Formula & Symmetry & Method & Colour CIELAB (L*) & Colour CIELAB (a*) & Colour CIELAB (b*) & Colour CIELAB (C*) \\
\hline
CaYbNi4Ge2 & P-6m2 & r2SCAN meta-GGA & 74 & 5 & 3 & 6 \\
Sr$_3$Pd$_2$Cu$_2$Ge$_4$ & #71 & r2SCAN meta-GGA & 77 & -3 & 10 & 10 \\
Hf$_9$In$_2$Ga & #123 & r2SCAN meta-GGA & 81 & 3 & 5 & 6 \\
Y$_6$Bi$_3$Sb$_2$Te & #12 & r2SCAN+rVV10 & 69 & 0.00 & 1 & 1 \\